r2SCAN molecular dynamics gives one impact of a neutral 50 eV Ar atom on bare Mo(110) slab (normal incidence, aimed 0.1 Å from the topmost Mo atom, impact parameters 0.10 Å to top-layer Mo and 1.47 Å to Mo lying 2.1 Å below the top, slab temperature 0 K, depth measured from the topmost host atom (negative above it)) (remark: one trajectory, not a mean) a kinetic energy of the target slab 0.8 fs into the simulation of 0.00 eV, a kinetic energy of the target slab 5 fs into the simulation of 0.00 eV, a kinetic energy of the target slab 9.2 fs into the simulation of 0.00 eV, a kinetic energy of the target slab 13.4 fs into the simulation of 0.00 eV, a kinetic energy of the target slab 17.8 fs into the simulation of 0.38 eV and a kinetic energy of the target slab 21.9 fs into the simulation of 12.22 eV.
r2SCAN molecular dynamics gives one impact of a neutral 25 eV Ar atom on β-Si3N4(0001) with OH and NH coverages of 6.0 and 6.0 nm⁻² (θ = 0°, aim point 0.1 Å from the topmost Si atom, impact parameters 0.96 Å to O at 1.2 Å above the top and 1.84 Å to H at 1.1 Å above the top, T = 0 K, depth positive below the host's topmost atom and negative above) (remark: the total energy wasn't well conserved; one trajectory, not a mean) a kinetic energy of the target slab 38.8 fs into the simulation of 7.43 eV, a kinetic energy of the target slab 61.3 fs into the simulation of 7.57 eV, a kinetic energy of the target slab 79.3 fs into the simulation of 8.80 eV, a kinetic energy of the target slab 94.2 fs into the simulation of 8.17 eV, a kinetic energy of the target slab 107.4 fs into the simulation of 9.32 eV and a kinetic energy of the target slab 120.9 fs into the simulation of 8.12 eV.
r2SCAN molecular dynamics predicts that one impact of a neutral 25 eV Ar atom on initially bare TiN(100), after 11.2 exchanges per nm² of N for 2 O (incident along the normal, aimed at a point 0.1 Å from the highest Ti atom, on a line that passes 0.10 Å from Ti at the top and 1.69 Å from O 0.4 Å above the top, slab at 0 K, depths below the host's highest atom, negative above it) (remark: one trajectory, not a mean) has a kinetic energy of the target slab 1.2 fs into the simulation of 0.00 eV, a kinetic energy of the target slab 7.1 fs into the simulation of 0.00 eV, a kinetic energy of the target slab 13 fs into the simulation of 0.00 eV, a kinetic energy of the target slab 18.9 fs into the simulation of 0.01 eV, a kinetic energy of the target slab 26.2 fs into the simulation of 0.96 eV and a kinetic energy of the target slab 28.8 fs into the simulation of 4.02 eV.